First-principles data

Q: What does r2SCAN ΔSCF on r2SCAN+rVV10 geometries give for a surface Al atom (bonded to 5 O, and to Br of the adsorbate; 1.6 Å below the adsorbate-free surface's top heavy atom) beside reacted HBr (split into Br (on Al) and H (on O)) on hydroxyl-terminated alpha-Al₂O₃(11̄02) with 4.1 terminal and 4.1 bridging OH groups per square nanometer (adsorbate coverage of 0.82 per nm²) (remark: its lab check passed, but had no case like this; other products may be lower)?
A: The core-level Al 2p3/2 binding-energy shift (relative to the substrate's own line) is 0.36 eV, the initial-state part of the Al 2p3/2 shift (relative to the substrate's own line) is 0.34 eV and the final-state (screening) part of the Al 2p3/2 shift (relative to the substrate's own line) is 0.02 eV.

Q: What does PBEsol ΔSCF on r2SCAN+rVV10 geometries give for a surface Al atom (bonded to F and 3 N; 1.8 Å below the adsorbate-free surface's top heavy atom; Al-F 1.66 Å, Al-N 1.88 to 1.91 Å) beside intact adsorbed Hf(NMe2)4 on AlN(0001), with three F for every four top Al atoms (coverage 1.00 per nm²) (remark: its lab check passed, but had no case like this; the slab has an unscreened polarization field; partly dissociated, with a bond stretched by over 18%; the slab's own field lowers the top's lines by roughly 0.55 eV against the substrate's; a bond of the surface opens)?
A: The core-level Al 2p3/2 binding-energy shift (relative to the substrate's own line) is -0.40 eV.